Calculated properties

crystal & space group & functional & result \\
\hline
monoclinic CsKNa$_{3}$H$_{5}$ & Cm & DFT (PBEsol) & directional harmonic mean hole mass ⟨1/m$_{h}$*⟩⁻¹ 1.218 m0; frequency of the highest optical mode at Γ in the computed cell 829.4 cm^-1 \\
tetragonal Cd$_{4}$HgSeTe$_{4}$ & I-4 & TM & directional harmonic mean hole mass ⟨1/m$_{h}$*⟩⁻¹ 0.144 m0 \\